Crystal, Space group, System, Functional, Remark, Result
ErCoSi, Pnma, "(101) slab, terminated by Er over ErSi", r2SCAN, 4f moments left out, local magnetic moment of the topmost Co atoms 0.37 μ_B
FeNi8, I4/mmm, "(301) surface, ending in FeNi8 over FeNi8", r2SCAN, -, specific surface energy 2.22 J/m2
ZnGa2O4, Imma, "Mg on Ga's site, site 4a at 0 0 0, in the growth that favours it most", r2SCAN with HSE06 band edges, further charges may be stable, ΔEf(q = 0) with the Fermi energy at the VBM 1.65 eV; ΔEf(q = -1) with the Fermi energy at the VBM 2.41 eV
Bi6Sb2Te9, R-3m, random alloy, r2SCAN+rVV10, -, atomic volume 34.4 Å^3/atom
YPd2Ge, Pnma, "(100) slab, terminated by Y over Ge", r2SCAN, -, work function 2.93 eV
Sr6YAl(BO3)6, R-3, "substitutional fluorine on the oxygen site, Wyckoff site 18f, x = 0.01, y = 0.26, z = 0.2", HSE06, further charges may be stable, ε(+/-) − Ev 5.23 eV; Ec − ε(+/-) 1.59 eV
Sr2InTaO6, C2/m, substitutional magnesium on the indium site, r2SCAN with HSE06 band edges, further charges may be stable, "0–0 transition energy for electron capture starting from charge state 0 4.76 eV; lattice reorganization energy λ (e⁻ capture, initial q = 0) 1.27 eV; average phonon energy for electron capture in charge state 0 49 meV; HR factor S, lower limit (e⁻ capture, charge state 0) 26.0; classical electron capture barrier ΔEb (initial charge 0) 2.39 eV; peak emission energy Eem for electron capture at charge 0 (if radiative) 3.49 eV"
CaEuI4, P2/m, -, r2SCAN+rVV10, -, saturation magnetization 0.32 T
Sb3AsS6, Pmc21, "(010) surface, ending in S over Sb, S, S and Sb, from the bulk band edges", HSE06, -, EA 4.73 eV
Y3BiO7, P-1, "neutral Bi vacancy, site 1b at 0 0 0.5, Bi-rich", r2SCAN, -, unrelaxed formation energy E_f 11.15 eV; change in net magnetic moment 1 μ_B
MgHgTe2, I-42d, "Li on Mg's site, in the growth that favours it most", r2SCAN+rVV10 with HSE06 band edges, -, ΔEf(q = +1) with the Fermi energy at the VBM 0.66 eV; ΔEf(q = -1) with the Fermi energy at the VBM 1.07 eV
cubic diamond (C), -, complex formed by a hydrogen interstitial and a carbon interstitial, HSE06, shallow levels aren't counted, maximum stable charge 1 e; q_min (most negative stable charge) -1 e